Computed values

Compound & Space group & Case & Theory & Remark & Result \\
\hline
hexagonal InN & P6$_{3}$mc & intrinsic I$_{2}$ fault on the (0001) plane, under 3% compressive strain along the plane's normal, counting the work against that constant stress & r2SCAN meta-GGA & - & expansion normal to the fault 0.058 Å; step in an electron's potential energy across the fault (going towards the cation face) -0.273 eV \\
intrinsic stacking fault on the (111) plane of an fcc Cu$_{0.5}$Au$_{0.5}$ random solid solution & - & without segregation & r2SCAN meta-GGA & rough & expansion normal to the fault 0.03 Å \\